Computed values

r2SCAN meta-GGA predicts that a 2D sheet of ordered In$_{0.5}$Ga$_{0.5}$S$_{0.5}$Se$_{0.5}$ has a computed band gap of 2.16 eV.
r2SCAN meta-GGA predicts that Sn$_{4}$CSi$_{3}$ [Amm2] (+1% biaxial strain parallel to (001), zero out-of-plane strain) has a computed band gap of 0.00 eV.
HSE12s predicts that Fe2Rh8Zn2SnPb3 [I4/mmm] (+1.6% uniaxial strain along [001], other dimensions held) has a computed band gap of 0.00 eV.
HSE06 hybrid DFT gives Pt$_{3}$Mn$_{4}$ [R3] (remark: not the ground state) a computed band gap of 0.00 eV.
SCAN predicts that CaAuBi [P6$_{3}$/mmc] has a computed band gap of 0.00 eV.
PBEsol+DMFT gives TiMnTe$_{4}$ [C2/m] (at a pressure of 8 GPa) a computed band gap of 0.00 eV.
DFT (PBEsol) gives a sheet of ScGeBiTe4 (+1.5% biaxial strain in its plane) a computed band gap of 0.84 eV.
HSE06 hybrid DFT gives HfTa [Pm-3m] ((001)-plane biaxial strain: -0.75%) a computed band gap of 0.00 eV.